1. Mg2CdZnTe4 in Amm2: r2SCAN-L hole mass (harmonic mean over directions) 0.399 m_e
2. TaRuP in F-43m: TASK hole mass (harmonic mean over directions) 0.597 m_e
3. Li2GeSeTe in P21/m: r²SCAN hole mass (harmonic mean over directions) 0.809 m_e
4. CaMg2Sb2 in P-3m1, +1% biaxial strain in the (0001) plane: PBEsol hole mass (harmonic mean over directions) 0.200 m_e, energy relative to the unstrained cell 1.614 meV/atom, mean in-plane stress, positive in tension 0.934 GPa
5. PdPtGe2S4Se2 in Cm: rVV10 hole mass (harmonic mean over directions) 1.077 m_e, shear modulus (Hill average) 12.52 GPa, Young's modulus (Hill average) 33.08 GPa, highest zone-centre vibration of the computed cell 381.3 cm⁻¹, energy of mixing from PtGeS2Se and PdGeS2Se in the C2/m structure -0.683 meV/atom, Poisson's ratio (Hill average) 0.322
6. NaAg3ZrTe4 in P-43m: AK13 hole mass (harmonic mean over directions) 0.731 m_e
7. Cd3Zn2Se2Te3 in R3m: HLE16 hole mass (harmonic mean over directions) 0.443 m_e
8. RbAsS2 in Cc: TPSS (remark: doubtful) hole mass (harmonic mean over directions) 2.184 m_e
9. Li3BiS4 in I-42m: r²SCAN (remark: doubtful: two programs disagree under PBEsol) hole mass (harmonic mean over directions) 0.671 m_e
10. InAl4As3P2 in Imm2: r²SCAN hole mass (harmonic mean over directions) 0.320 m_e, shear modulus (Hill average) 43.41 GPa, Young's modulus (Hill average) 109.9 GPa, Poisson's ratio (Hill average) 0.265, Vickers hardness (empirical estimate) 6.555 GPa
11. Cs2ZnPbCl6 in Fm-3m: PBEsol+D3(BJ) hole mass (harmonic mean over directions) 0.716 m_e
12. BaSr3Li3AgAs4 in Cm: MS1 hole mass (harmonic mean over directions) 0.293 m_e
13. Cd4HgSeTe4 in I-4m2: SOGGA (remark: doubtful: the gap is so narrow that the bands may be inverted) hole mass (harmonic mean over directions) 0.074 m_e
14. AcLaTl2Se4 in P2/m: HSE12s hole mass (harmonic mean over directions) 0.306 m_e, shear modulus (Hill average) 19.69 GPa, Young's modulus (Hill average) 49.98 GPa, Poisson's ratio (Hill average) 0.269, longitudinal speed of sound in a polycrystal 3.038 km/s, transverse speed of sound in a polycrystal 1.708 km/s
15. NaHg2GaS4 in I-42m: BLYP hole mass (harmonic mean over directions) 0.359 m_e
16. BeHgGeS4 in I-4: r²SCAN (remark: doubtful) hole mass (harmonic mean over directions) 0.447 m_e
17. Cs2KH6N3 in Cm: r²SCAN (remark: doubtful) hole mass (harmonic mean over directions) 3.609 m_e
18. Al2S2Se in I41md: AK13 (remark: doubtful) hole mass (harmonic mean over directions) 3.403 m_e
19. Mg2PbSiAs4 in I-4: PBEsol hole mass (harmonic mean over directions) 0.152 m_e, shear modulus (Hill average) 21.84 GPa, Young's modulus (Hill average) 57.57 GPa, elastic constant C11 74.48 GPa, elastic constant C12 42.24 GPa
20. PbSiS2Se2 in C2: WC hole mass (harmonic mean over directions) 0.545 m_e
21. Ca3SnGe2Te6 in P1: r²SCAN hole mass (harmonic mean over directions) 0.196 m_e, energy of mixing from CaGeTe2 and CaSnTe2 in the Pm structure -0.095 meV/atom
22. ordered AlP0.6As0.4 in I-4m2: r²SCAN hole mass (harmonic mean over directions) 0.324 m_e
23. RbKS in F-43m: LDA (remark: doubtful) hole mass (harmonic mean over directions) 2.715 m_e
24. Ba2SnS4 in Ama2: r²SCAN hole mass (harmonic mean over directions) 0.867 m_e
25. Ba3Sc2Cu2O5Te2 in I4/mmm: r²SCAN hole mass (harmonic mean over directions) 0.623 m_e
26. Mg3Ga2O6 in R3m: r²SCAN (remark: doubtful) hole mass (harmonic mean over directions) 2.624 m_e
27. BaSnWO6 in P312: r2SCAN+rVV10 hole mass (harmonic mean over directions) 1.928 m_e
28. BeZnS2 in Pmc21: LMBJ hole mass (harmonic mean over directions) 0.740 m_e
29. LiSb3O4F2 in Amm2: PBEsol+D3 hole mass (harmonic mean over directions) 1.309 m_e
30. Al2TeS4 in C2/m: r2SCAN+D3(BJ)-ATM+SOC hole mass (harmonic mean over directions) 0.999 m_e
31. ordered SbSe0.5S1.5 in Cm: LDA hole mass (harmonic mean over directions) 0.399 m_e
32. MgHgZnTe3 in Cm: TASK hole mass (harmonic mean over directions) 0.318 m_e